First-principles data

At the r²SCAN level, Ni3HgC (Pm-3m) shows a DOS near EF (about ±0.2 eV) of 0.753 states/eV per atom.
At the PET-OMAD-S (machine-learned potential) level, Sn2GeSi (No. 115) shows an average volume per atom of 27.7 Å³ per atom.
At the optB88-vdW level, InNbCS (R3m) shows a calculated lowest direct bandgap of 0.738 eV.
According to Tersoff (force field), GeSi7 (No. 160) (-2.25% (0001) biaxial strain) has an E_strain of 13.96 meV atom⁻¹ and a mean in-plane stress (negative in compression) of -4.998 GPa.